formula & space group & method & remark & result \\
\hline
SnI2 & Pnma & r2SCAN+rVV10 & - & frequency ω of the phonon with the highest Raman intensity 127 cm^-1; Raman scattering efficiency of the strongest peak above 50 cm⁻¹ 5654.2 10⁻⁹ per cm and steradian; Raman efficiency summed over all non-longitudinal modes above 50 cm⁻¹ 13104.7 10⁻⁹ per cm and steradian; area fraction of the most intense Raman band among all bands above 50 cm⁻¹ (excluding longitudinal modes) 43 %; highest zone-centre vibrational wavenumber excluding the longitudinal-optical (LO) shift 148 cm^-1 \\
Nb9O21(PO4) & I-4 & r2SCAN & without LO-TO splitting & maximum zone-center phonon frequency (no LO-TO splitting) 1082 cm^-1 \\
KIn4 & I4/mmm & PBEsol & - & electrical resistivity of a square nanowire 8 nm wide at room temperature 35.5 uOhm cm \\
SrAs & P-62m, No. 189 & PBEsol & - & net spin moment 0.0 μB per atom \\